In<sub>5</sub>N<sub>2</sub>P<sub>2</sub>Sb (I-4m2)
functional: mBEEF
density of electronic states g(E) within roughly 0.2 eV on either side of the Fermi level: 0.190 states/eV per atom

In<sub>3</sub>Se<sub>4</sub> (R-3m)
functional: r2SCAN+D3(BJ)
mean atomic volume: 25.2 A^3/atom